Simulation summary

With RPBE on rescaled rev-vdW-DF2 geometries, we obtain for the NiAl(110) slab with one Zr atom substituted at the Ni site 0.2 Å below its Al/Ni-terminated surface (remark: the same calculation in rev-vdW-DF2 missed its lab check on pure metals) an E_f(Zr_Ni) vs. solid Zr and FM bulk Ni of 0.94 eV and a seg. energy (ref. like site at depth 4.2 Å, negative favors this site) of -1.39 eV.

Calculations on Li replacing Cd at the coherent twin interface with (111) twin plane in cubic CdTe (cadmium(II) telluride) in F-43m (twinned by rotation, not reflection, net charge -1) with HSE06 on r²SCAN geometries (remark: not checked against measurements) yield a dopant segregation energy at the site closest to the fault plane, taken from the side of the polar fault with the lower dopant energy, negative values meaning segregation is favored of 0.004 eV and a dopant segregation energy at the most favorable site near the fault, taken from the side of the polar fault with the lower dopant energy, negative values meaning segregation is favored of -0.001 eV.

With ωB97M-V/C-PCM//B3LYP-D4, we obtain for the cleavage of the Si–O bond in Si(OH)F2-OH by aqueous HF (3 extra explicit H2O, [etchant] = 1 M, associative pathway) (remark: this method missed its lab check) an activation free energy at 25 °C (largest rise from the reactants or any earlier minimum) of 39.1 kJ mol⁻¹ and a common logarithm of the transition-state theory (TST) rate per bond per second in 1 molar etchant at 25 °C of 5.9.

Calculations on a free-standing (110) film of 6 cation layers cut from tetragonal (P42/nmc) ZrO2 (indexed on a 3.6 × 3.6 × 5.2 Å cell, with 2 HCl taken up on each face per 26 Å² cell) with r²SCAN+rVV10 (remark: not checked against measurements; it may have no barrier to the lower form; only metastable) yield an eff. coordination no., cation layer 1 from the surface, avg. of both faces of 6.4, an eff. coordination no., cation layer 2 from the surface, avg. of both faces of 6.9 and an eff. coordination no., cation layer 3 from the surface, avg. of both faces of 6.6.